Calculated properties

crystal & space group & system & functional & p-type zT_max at 900 K with κ$_{lat}$ extrapolated from 300 K \\
\hline
YTa$_{3}$S$_{6}$ & P6$_{3}$22, hexagonal & temperature: 300 & derived from AMSET without the carriers' screening of phonons (r2SCAN's bands fitted to HSE06's, with spin-orbit coupling), and from the phonons' Boltzmann equation (r2SCAN+rVV10) & 0.36 \\